DFT results

clean TiN(100), one impact of a neutral 5 eV F atom, normal incidence, impact parameter 1.08 Å to a topmost N and 1.12 Å to Ti at 0.2 Å below the top, T = 0 K, at maximum force on the projectile | r2SCAN molecular dynamics (remark: the total energy wasn't well conserved; one trajectory, not a mean) | E_k(projectile): 1.02 eV
bare Cu(111), one impact of a neutral 50 eV Ar atom, incident at 75° from the normal, on a line that passes 1.76 Å from Cu at the top and 1.16 Å from Cu at the top, slab at 0 K, depths below the host's highest atom, negative above it | r2SCAN molecular dynamics (remark: one trajectory, not a mean) | E_kin,proj(t = 26 fs): 49.75 eV | E_kin,proj(t = 30.1 fs): 49.67 eV | E_kin,proj(t = 59.8 fs): 47.48 eV | E_kin,proj(t = 67.6 fs): 45.26 eV | E_kin,proj(t = 85.8 fs): 47.14 eV | E_kin,proj(t = 115.8 fs): 48.16 eV
Si(100)-(2×1), with one Cl on each dimer atom, one impact of a neutral 75 eV Ar atom, incident along the normal, aimed at a point 0.1 Å from the highest atom, which is Cl, on a line that passes 0.10 Å from Cl 1.9 Å above the top and 0.67 Å from Si at the top, slab at 0 K, depths below the host's highest atom, negative above it | r2SCAN molecular dynamics (remark: one trajectory, not a mean) | E_kin,proj(t = 37.2 fs): 0.83 eV | E_kin,proj(t = 69.6 fs): 0.67 eV | E_kin,proj(t = 152.2 fs): 0.36 eV | E_kin,proj(t = 236.2 fs): 0.30 eV | E_kin,proj(t = 278.2 fs): 0.32 eV | E_kin,proj(t = 362.2 fs): 0.44 eV
low-cristobalite SiO2(101) functionalized with 2.4 Me3SiO and 2.4 OH per square nanometre, one impact of a neutral 25 eV Ar atom, incident along the normal, on a line that passes 1.79 Å from H 0.4 Å above the top and 1.19 Å from H 0.1 Å below the top, slab at 0 K, depths below the host's highest atom, negative above it | r2SCAN molecular dynamics (remark: the total energy wasn't well conserved; one trajectory, not a mean) | E_kin,proj(t = 368.7 fs): 1.13 eV
clean (100) surface of tungsten, one impact of a neutral 15 eV He atom, 0° off-normal, 0 K slab, initial line of flight 1.86 and 1.91 Å from two W atoms of the top layer, depth z positive into the slab from the outermost host atom | r2SCAN molecular dynamics (remark: one trajectory, not a mean) | E_kin,proj(t = 16.6 fs): 5.52 eV | E_kin,proj(t = 20.2 fs): 6.90 eV | E_kin,proj(t = 23 fs): 0.89 eV | E_kin,proj(t = 51.5 fs): 1.76 eV | E_kin,proj(t = 115.7 fs): 0.88 eV | E_kin,proj(t = 178.3 fs): 0.58 eV
uncovered (-111) face of HfO2 in the monoclinic phase, one impact of a neutral 50 eV Xe atom, θ_i = 0°, aimed at a spot 0.1 Å from the highest-lying Hf atom, trajectory line 1.69 Å from O lying at the top and 0.10 Å from Hf lying 0.9 Å below the top, T = 0 K, depth counted down from the host's highest atom, negative above it | r2SCAN molecular dynamics (remark: one trajectory, not a mean) | E_kin,proj(t = 1.3 fs): 50.03 eV | E_kin,proj(t = 8.9 fs): 50.06 eV | E_kin,proj(t = 16.5 fs): 49.96 eV | E_kin,proj(t = 24.1 fs): 49.01 eV | E_kin,proj(t = 31.9 fs): 42.38 eV | E_kin,proj(t = 41.3 fs): 8.95 eV
amorphous Al2O3 (bare surface), one impact of a neutral 35 eV Ar atom, along the normal, targeting a point 0.1 Å from the highest Al, on a line 0.10 Å from Al 0.5 Å below the top and 1.69 Å from O at the top, slab at 0 K, depths under the host's highest atom (negative = above) | r2SCAN molecular dynamics (remark: one trajectory, not a mean; a learned potential made the glass) | E_kin,proj(t = 71.3 fs): 1.39 eV | E_kin,proj(t = 95.1 fs): 1.41 eV | E_kin,proj(t = 120.7 fs): 1.40 eV
β-Si3N4(0001), bare and reconstructed, one impact of a neutral 15 eV Ar atom, normal incidence, impact parameters 1.78 Å to N (0.8 Å deep) and 0.46 Å to Si (1.9 Å deep), slab at 0 K, depth measured from the topmost host atom, positive inward | r2SCAN molecular dynamics (remark: one trajectory, not a mean) | E_kin,proj(t = 59.9 fs): 2.60 eV | E_kin,proj(t = 76.7 fs): 3.31 eV | E_kin,proj(t = 93.6 fs): 3.83 eV | E_kin,proj(t = 107.6 fs): 4.09 eV | E_kin,proj(t = 121.6 fs): 4.17 eV | E_kin,proj(t = 135.7 fs): 4.19 eV
clean Si0.5Ge0.5(100) p(2x2) slab with tilted dimers, one impact of a neutral 5 eV H atom, θ = 0°, aim point 0.1 Å from the topmost Si, impact parameter 0.10 Å to an Si at depth 0.9 Å and 1.97 Å to an Ge at depth 3.1 Å, T = 0 K, depth positive below the host's top atom, negative above | r2SCAN molecular dynamics (remark: one trajectory, not a mean) | E_kin,proj(t = 0.3 fs): 5.14 eV | E_kin,proj(t = 2.3 fs): 5.47 eV | E_kin,proj(t = 4.2 fs): 6.48 eV | E_kin,proj(t = 6 fs): 4.64 eV | E_kin,proj(t = 6.9 fs): 0.26 eV | E_kin,proj(t = 9.1 fs): 6.11 eV
GaN(0001) carrying 3 Cl per 4 outermost Ga, one impact of a neutral 50 eV Ar atom, incident normally, aim point 0.1 Å from the uppermost atom, Cl, path passing Cl 2.1 Å above the top at 0.13 Å and Ga at the top at 0.40 Å, slab at 0 K, depth is distance below the host's highest atom, negative above it | r2SCAN molecular dynamics (remark: one trajectory, not a mean) | E_kin,proj(t = 42.9 fs): 2.04 eV | E_kin,proj(t = 62.2 fs): 2.00 eV | E_kin,proj(t = 82.4 fs): 1.97 eV | E_kin,proj(t = 103.3 fs): 2.09 eV | E_kin,proj(t = 124.3 fs): 2.21 eV
clean (0001) surface of ruthenium, one impact of a neutral 5 eV Cl atom, incident perpendicular to a 0 K slab, targeted 0.1 Å from the uppermost Ru atom, undeflected path passing 0.10 Å from a top Ru atom and 1.48 Å from one 2.0 Å below the top, depths positive below and negative above the uppermost host atom | r2SCAN molecular dynamics (remark: one trajectory, not a mean) | E_kin,proj(t = 75.5 fs): 1.44 eV | E_kin,proj(t = 101.3 fs): 0.74 eV | E_kin,proj(t = 181.7 fs): 0.10 eV | E_kin,proj(t = 262.1 fs): 0.71 eV | E_kin,proj(t = 334.1 fs): 0.84 eV | E_kin,proj(t = 392.2 fs): 0.81 eV